compound & case & theory & remark & insertion energy of the intact molecule from the gas phase to a site beside the bond in the empty glass [eV] \\
\hline
a-Hf2Si2O5N2 & reaction Si-O + H2 → Si-H + H-O of one molecule with one Si-O bond, one scissile bond of 1.64 Å, chosen for a low-energy TS, Si under attack linked to 3 O and 1 N, leaving-group O linked to 1 Si and 2 Hf at 90° and 138° to the scissile bond & PBE0-D3(BJ) on r2SCAN+rVV10 geometries & not checked against measurements; a learned potential made the glass; the search is unsure in glasses with a metal & -0.04 \\
a-WO3 & reaction W-O + HBr → W-Br + H-O of one molecule with one W-O bond, at one 1.7 Å bond picked for a low transition state, with the attacked W bonded to 5 O, and the leaving O to 1 W & PBE0-D3(BJ) on r2SCAN+rVV10 geometries & not checked against measurements; a learned potential made the glass; its cells are open ones, with large voids; the search is unsure in glasses with a metal & -0.44 \\